Calculated properties

InBi2Se4 (#166), 2D sheet, 2 ML by LDA+SOC => cleaving energy 0.36 J/m²
YClBr2 (#12), 2D sheet, 5 ML by PET-OMat-S+D3(BJ) (machine-learned potential) => cleaving energy 0.16 J/m²